Calculated properties

| Compound | Space group | Case | Method | Remark | Result |
|---|---|---|---|---|---|
| trigonal LiNbO$_3$ | - | silicon incorporated on the lithium sublattice, substitution level 1/8 | AM05 | doubtful: the moment doesn't fit the electron count, so bands are partly filled on this k-mesh | net magnetic moment of the simulation cell (spin only) 1.789 μB; largest single-site spin moment (m$_{max}$) 0.236 μB |
| CrRh$_2$Te$_4$ (110) surface | #12 | thickness t = 7.5 Å | HISS | - | net magnetic moment μ 0.57 μ_B/atom |